Simulation summary

Calculations on the (101) face of tetragonal FeCa2O3Cl [P4/nmm] (outermost layer O, subsurface Fe) with r2SCAN+U yield a surface energy of 0.80 J/m².
With r2SCAN, we obtain for the (011) face of orthorhombic PdAg2O2 [Immm] (outermost layer Ag, subsurface O, from the bulk band edges) an ionization energy of 5.47 eV.
Calculations on the (11-2) face of triclinic ordered Hf0.75Zr0.25O2 [P-1] (outermost layer 2 O, subsurface 2 O and 2 O) with r2SCAN yield a filled surface states above valence top of 0.33 eV and a tensile surface stress averaged over directions of 3.3 N/m.
Calculations on the (101) face of tetragonal AuRh4Mg5 [P4/mmm] (outermost layer a half-occupied layer of MgAu, subsurface MgRh) with r2SCAN yield a work function of 3.86 eV.
With r2SCAN with HSE06 band edges, we obtain for an As-for-Si substitution in zinc-blende Ge0.5Si0.5 [F-43m] (Δμ at the growth limit of lowest defect ΔHf) (remark: further charges may be stable) a formation energy with Fermi level in mid gap of 0.58 eV.
With r2SCAN, we obtain for the (001) surface of SmAuAl [Pnma] (ending in Al over Au) an outer atoms move out from slab middle (Al) of -0.04 Å.
Calculations on a La-for-Sr substitution in monoclinic double perovskite NbInSr2O6 with r2SCAN with HSE06 band edges (remark: further charges may be stable) yield an emission width at 300 K (hole capture at charge 0) of 0.64 eV.
With r2SCAN, we obtain for a Zr vacancy paired with a W-for-Hf substitution in monoclinic ordered Hf0.5Zr0.5O2 [Pc] (ordered alloy) (remark: some electrons of W_Hf–v_Zr(-7) may be the host's own; W_Hf–v_Zr(-7) may not be converged; some electrons of W_Hf(-3) may be the host's own; v_Zr can rearrange into a lower defect; a level of W_Hf–v_Zr may be missing) a binding energy (positive if they attract) (W_Hf(-3) + v_Zr(-4) → W_Hf–v_Zr(-7)) of -1.12 eV.
Calculations on the (10-10) face of hexagonal MnNbSi [P-62m] (outermost layer Nb, subsurface Si) with r2SCAN yield a moment within spheres of topmost atoms (Mn) of 3.59 μB.
With r2SCAN, we obtain for the (010) face of orthorhombic Ti4ScN5 [Immm] (outermost layer Ti4ScN5, subsurface Ti4ScN5) an outer atoms move out from slab middle (N) of 0.03 Å, an outer atoms move out from slab middle (Sc) of 0.04 Å and an outer atoms move out from slab middle (Ti) of -0.14 Å.
Calculations on the (010) surface of wolframite-type ScTaO4 [P2/c] (ending in 2 O over Sc, from the bulk band edges) with r2SCAN yield an electron affinity of 2.70 eV.
With r2SCAN, we obtain for the (100) face of monoclinic LaAu2S4O16 [C2/m] (outermost layer 2 O, subsurface 2 O, from the bulk band edges) an ionization energy of 7.66 eV.
With r2SCAN+U, we obtain for the (0001) face of rhombohedral SnMnF6 [R-3] (outermost layer a half-occupied layer of Mn, subsurface 3 F) an outer atoms move out from slab middle (Mn) of -2.23 Å.
Calculations on the (010) face of monoclinic AlCuTeSe [Cc] (outermost layer AlTeSe, subsurface Cu) with r2SCAN yield an empty surface states below conduction bottom of 0.22 eV and a tensile surface stress averaged over directions of 0.5 N/m.
Calculations on a Mn-for-Al substitution in monoclinic Al2Ag2Te3Se [C2] with r2SCAN+rVV10 with HSE06 band edges (remark: further charges may be stable) yield a unpaired electrons (charge 0) of 4 and a unpaired electrons (charge -1) of 5.
With r2SCAN, we obtain for monoclinic Sc6SiS5 [C2/m] a formation energy of -1.92 eV per atom.
Calculations on orthorhombic SnF4 [Ccce] with r2SCAN+rVV10 yield a calculated layer band gap of 4.52 eV and a calculated layer band gap with spin-orbit coupling of 4.51 eV.
With r2SCAN+rVV10 with HSE06 band edges, we obtain for hexagonal CdS [P6_3mc] a p type limit above valence band of -0.09 eV and a n type limit below conduction band of -0.87 eV.
Calculations on the (10-10) face of hexagonal CoFeAs [P-62m] (outermost layer Fe, subsurface As) with r2SCAN yield a surface energy of 1.27 J/m².
With r2SCAN, we obtain for tetragonal U3Si [I4/mcm] a formation energy of -0.25 eV per atom. Experimentally, it has a formation enthalpy of -22 kcal/mol (298 K).
Calculations on interstitial Ti in zinc-blende InP (Δμ at the growth limit of lowest defect ΔHf) with r2SCAN+rVV10 with HSE06 band edges (remark: further charges may be stable) yield a formation energy with Fermi level at valence band top (charge +3) of 0.99 eV, a formation energy with Fermi level at valence band top (charge +2) of 1.50 eV and a formation energy with Fermi level at valence band top (charge +1) of 2.69 eV.
With HSE06, we obtain for the (01-12) face of rhombohedral Sr3LiSbO6 [R-3c] (outermost layer a half-occupied layer of LiSr, subsurface O, from the bulk band edges) an electron affinity of -0.70 eV.
With r2SCAN with HSE06 band edges, we obtain for a Bi vacancy in orthorhombic VBiCa2O6 [Cmc2_1] a zero phonon line (electron capture at charge -2) of 1.90 eV, a relaxation energy (electron capture at charge -2) of 0.89 eV, a mean phonon energy (electron capture at charge -2) of 46 meV, a lower bound on the Huang Rhys factor (electron capture at charge -2) of 19.4, a classical barrier to nonradiative capture (electron capture at charge -2) of 0.29 eV and an emission peak if radiative (electron capture at charge -2) of 1.02 eV.
Calculations on the (101) face of tetragonal AlInZn2La [I-4m2] (outermost layer a half-occupied layer of La, subsurface In and, on the other side, outermost layer a half-occupied layer of La, subsurface Al) with r2SCAN yield a mean surface energy of 1.26 J/m² and a mean tensile surface stress averaged over directions of 0.9 N/m.